Calculated properties

Crystal & Case & Method & Remark & Quadrupole coupling C_Q of ¹¹⁵In [MHz] \\
\hline
amorphous indium zinc oxide with an atomic In:Zn ratio of 5:1 & In atom (bonded to 6 O at 2.12 to 2.31 Å), sample 4, generated by quenching, no defect introduced & HSE06 on r2SCAN geometries & such values missed their lab check, which had only other elements; a learned potential made the glass & 96 \\